First-principles data

| formula | symmetry | theory | contact contribution to the magnetic hyperfine field at the Fe site [T] |
|---|---|---|---|
| Rb₄FeCrO₈ | Cm | r2SCAN, contact part | 7.0 |
| LaFeGe₂O₇ | P2₁/c | r2SCAN, contact part | 25.6 |